Calculated properties

- FrPaCl6 (space group R-3m): r²SCAN+rVV10 average volume of francium atoms by Bader partitioning 46.7 Å3, average volume of protactinium atoms by Bader partitioning 17.4 Å3, average volume of chlorine atoms by Bader partitioning 34.0 Å3
- K4CaF6 (space group R-3c): r²SCAN average volume of potassium atoms by Bader partitioning 19.6 Å3, average volume of calcium atoms by Bader partitioning 11.0 Å3, average volume of fluorine atoms by Bader partitioning 17.3 Å3
- Gd3InO6 (space group R-3): r²SCAN average volume of gadolinium atoms by Bader partitioning 15.3 Å3, average volume of indium atoms by Bader partitioning 11.9 Å3, average volume of oxygen atoms by Bader partitioning 15.5 Å3
- (NH4)2PuCl6 (space group Fm-3m): r²SCAN+rVV10 average volume of nitrogen atoms by Bader partitioning 15.9 Å3, average volume of hydrogen atoms by Bader partitioning 3.1 Å3, average volume of plutonium atoms by Bader partitioning 17.6 Å3, average volume of chlorine atoms by Bader partitioning 31.1 Å3
- Zr12In3Ga (space group P4/mmm): r²SCAN average volume of zirconium atoms by Bader partitioning 19.9 Å3, average volume of indium atoms by Bader partitioning 28.4 Å3, average volume of gallium atoms by Bader partitioning 25.1 Å3
- LiMo3O4(PO4)3 (space group P-1): r²SCAN+U average volume of lithium atoms by Bader partitioning 4.0 Å3, average volume of molybdenum atoms by Bader partitioning 9.9 Å3, average volume of phosphorus atoms by Bader partitioning 2.7 Å3, average volume of oxygen atoms by Bader partitioning 15.6 Å3
- MgMn4Pd5 (space group Pmmm): r²SCAN average volume of magnesium atoms by Bader partitioning 5.5 Å3, average volume of manganese atoms by Bader partitioning 11.6 Å3, average volume of palladium atoms by Bader partitioning 19.5 Å3
- MgRh2Ga (space group P4/mmm): r²SCAN average volume of magnesium atoms by Bader partitioning 4.8 Å3, average volume of rhodium atoms by Bader partitioning 19.4 Å3, average volume of gallium atoms by Bader partitioning 12.0 Å3
- Ta4NbRu3 (space group P4/mmm): r²SCAN average volume of tantalum atoms by Bader partitioning 14.3 Å3, average volume of niobium atoms by Bader partitioning 15.3 Å3, average volume of ruthenium atoms by Bader partitioning 18.8 Å3
- Mg7Ag3 (space group C2/m): r²SCAN average volume of magnesium atoms by Bader partitioning 8.3 Å3, average volume of silver atoms by Bader partitioning 45.9 Å3
- BaAg2SnSe2S2 (space group C2): r²SCAN+rVV10 average volume of silver atoms by Bader partitioning 22.1 Å3, average volume of barium atoms by Bader partitioning 27.1 Å3, average volume of tin atoms by Bader partitioning 18.4 Å3, average volume of selenium atoms by Bader partitioning 31.8 Å3, average volume of sulfur atoms by Bader partitioning 28.3 Å3
- AuNpI6 (space group C2/m): r²SCAN+rVV10 average volume of gold atoms by Bader partitioning 23.7 Å3, average volume of neptunium atoms by Bader partitioning 21.1 Å3, average volume of iodine atoms by Bader partitioning 45.5 Å3
- ScP3O9 (space group Cc): r²SCAN average volume of scandium atoms by Bader partitioning 8.4 Å3, average volume of phosphorus atoms by Bader partitioning 2.8 Å3, average volume of oxygen atoms by Bader partitioning 16.9 Å3
- Sc3In (space group Pm-3m): r²SCAN average volume of scandium atoms by Bader partitioning 16.6 Å3, average volume of indium atoms by Bader partitioning 40.4 Å3
- Ni5SnS2 (space group I4/mmm): r²SCAN+rVV10 average volume of nickel atoms by Bader partitioning 11.5 Å3, average volume of tin atoms by Bader partitioning 14.7 Å3, average volume of sulfur atoms by Bader partitioning 20.9 Å3
- hexagonal GeSb2Te4 (space group R-3m): r²SCAN+rVV10 average volume of germanium atoms by Bader partitioning 20.2 Å3, average volume of antimony atoms by Bader partitioning 25.6 Å3, average volume of tellurium atoms by Bader partitioning 36.3 Å3